Computed values

Calculations on FrZnVF6 in Imma with r2SCAN+U yield a net magnetic moment of 0.00 μB/atom.